Computed values

Crystal & Space group & Case & Functional & Remark & Result \\
\hline
RuSi & Pm-3m & K migration by the vacancy mechanism, on Si's site, paired with a vacancy of Si & RPBE on r²SCAN geometries & not checked against measurements; may not be converged with the cell's size & solute–vacancy binding energy (positive = attractive) -0.34 eV \\
otherwise clean (10$\bar{1}$0)-oriented GaN surface & - & reaction NH3(g) + C2H5* → NH2* + C2H6(g) (exchange with a surface group; the molecule's H atom bonds to the surface group's C atom, and the rest of the molecule stays on the surface) at a surface Ga atom, a neighbouring N bears H, 1.32 nm² cell & rev-vdW-DF2//r²SCAN+rVV10 & not checked against measurements & energy barrier measured from the adsorbed state 1.57 eV; saddle-point energy relative to the separated reactants 0.04 eV; reverse barrier from the adsorbed products 0.23 eV \\
the reactant complex of the gas-phase abstraction RhH(PF3)4 + NH2 → Rh(PF3)4 + NH3 & - & doublet & ωB97X-D3(BJ) & - & entropy difference ΔS vs. free reactants (298 K, 1 bar) -95.7 J/(mol K); sum of Hirshfeld charges on the atoms of the first reactant -0.05 e; integrated spin density on the atoms of reactant 1 0.01 \\
aqueous Si-Ge scission with OH⁻ as the etching species (Si(GeH$_3$)(OH)$_2$-GeH$_3$ cluster for SiGe) & - & 4 further explicit waters, etchant at 1 mol/L, associative path & ωB97M-V/SMD//B3LYP-D4 & this method missed its lab check & electronic energy of the entrance-channel complex relative to the separated-reactant asymptote -90.1 kJ mol⁻¹; ΔE‡_el (separated reactants → TS1, Si-O bond formation) -36.0 kJ mol⁻¹; electronic energy of intermediate 1 (adduct) referenced to the infinitely separated reactants -73.3 kJ mol⁻¹; electronic energy of TS2 (Si-Ge bond cleavage) relative to the separated reactants -71.7 kJ mol⁻¹; electronic energy of IM2 (bond cleaved, new group attached to the centre) with respect to the isolated reactants -113.5 kJ mol⁻¹; ΔE(TS3, H transfer) relative to isolated reactants -85.8 kJ mol⁻¹ \\